compound, symmetry, system, method, remark, mean phonon-defect scattering rate at 2 THz (mass perturbation only) [ns⁻¹], mean phonon-defect scattering rate at 3 THz (mass perturbation only) [ns⁻¹], mean phonon-defect scattering rate at 4 THz (mass perturbation only) [ns⁻¹], mean phonon-defect scattering rate at 6 THz (mass perturbation only) [ns⁻¹], mean phonon-defect scattering rate at 8 THz (mass perturbation only) [ns⁻¹], mean phonon-defect scattering rate at 12 THz (mass perturbation only) [ns⁻¹]
3C-SiC, F-43m, "Hf on C's site, neutral, Hf relaxed off the site, like an interstitial beside a vacancy, 1e20 defects/cm³", PBEsol (partly with r²SCAN force constants) + T-matrix and Boltzmann transport, "the same calculation in r2SCAN missed its lab check; from a small supercell, whose images affect the defect strongly", 4.4, 63, 750, 120, 66, 94